Simulation summary

1. CoMnHf2 (Fm-3m): r2SCAN bare conduction-electron plasma energy Ep 3.35 eV, lowest plasmon energy ħω_pl 18.91 eV, solar absorptivity of the opaque material 45 %, VLT (10 nm film) 23 %, average interband dielectric loss factor ε″ over the 800–2500 nm band 38